Simulation summary

When Zr3Ni2Si4 (010) (C2/m) (7.8 Å film) is calculated with HSE12s, the work function is 4.33 eV.
When the (10-10) surface of In3Ga4Ge2 (P-62m) (18.8 Å film) is calculated with optB88-vdW, the work function is 4.01 eV.
When Sc3C (11-20) (R-3m) (9.8 Å film) is calculated with r2SCAN meta-GGA, the work function is 3.04 eV.
We ran BLYP on ordered Sb2Se1.5Te1.5 (010) (Immm) (9.1 Å film) and found that its work function is 3.96 eV.